First-principles data

Q: What does r²SCAN+U+rVV10 give for VKRb3Cl6 (space group R-3c, No. 167)?
A: The distance between the nearest vanadium and chlorine atoms is 2.53 Å, the distance between the nearest potassium and chlorine atoms is 3.04 Å and the distance between the nearest rubidium and chlorine atoms is 3.27 Å.